First-principles data

monoclinic zirconium oxide [P21/c], Ge–Ge complex (GeZr–GeZr), charge -1, spin 1/2, about C1 symmetry, nucleus: O with 1 Ge at 1.87 Å and 2 Zr at 2.09 to 2.11 Å, 1.87 Å from the atom with the most spin | DD-PBE0 on HSE06 geometries (remark: this charge is never the stable one) | isotropic ¹⁷O hyperfine coupling a: -19.8 MHz | axial ¹⁷O hyperfine coupling b (A∥ = a + 2b): -9.98 MHz | quadrupole coupling eQVzz/h of ¹⁷O: -3.00 MHz | net spin on the atom (in its Voronoi cell): 0.058 electrons